DFT results

With r2SCAN+rVV10, we obtain for the (010) 180° domain wall in orthorhombic Pca21 HfO2 (with the tetragonal pattern reversed and the polar layers in register, which is locally Pbca) a l_av(Hf), domain interior of 2.143 Å, a mean bond length of Hf at the wall of 2.142 Å and a mean bond length l_av of Hf at the top of the barrier to domain-wall motion of 2.180 Å.